According to r²SCAN+D3(BJ), monoclinic InSbTeSSe in Pm, #6 has an average distance from S to its 4 nearest neighbors of 2.856 angstrom and an average distance from Te to its 4 nearest neighbors of 2.954 angstrom.
According to GGA-PBEsol, LiIn2SbS2 in I-4m2 has a c44 of 23.59 GPa, a νH of 0.306, a polycrystalline longitudinal sound velocity of 3.648 km/s, a shear sound speed (polycrystalline) of 1.929 km/s and a θD from elastic constants of 217.0 K.
At the GGA-PBEsol level, tetragonal TiNbMoGe in P4mm, #99 shows a bulk modulus B of 187 GPa.
According to r²SCAN, rhombohedral HgZn₄STe₄ in R3m, #160 has an a-axis lattice constant of 4.287 angstrom, a unit-cell edge length c of 52.76 angstrom, a density of 5.960 g/cc and an average nearest-neighbour interatomic distance of 2.577 angstrom.
At the HSE level, tetragonal ZrNb₂N in P4/nmm, #129 shows a formation enthalpy of -0.9 eV per atom.
According to HSE, monoclinic Cu₂HgIn₂Se₃S₂ in Cm, #8 has a theoretical VBM–CBM gap of 0.7 eV.
According to B3PW91, ZrSnO4 in I-4m2 (+2.4% biaxial strain in the (001) plane) has a theoretical min. direct gap of 5.320 eV.
According to HSE, HfGe in Cmcm (remark: doubtful) has an average vF of 4.934 10⁵ m/s.